First-principles data

AM05 gives Sn$_2$AgAu$_2$ [P$\bar{3}$m1] an average volume per atom of 21.8 Å³ per atom.

PET-MAD-S 1.6 (machine-learned potential) gives Au$_4$Ca$_2$Ba$_2$As$_3$P [Cm] (1 GPa) an average volume per atom of 24.0 Å³ per atom.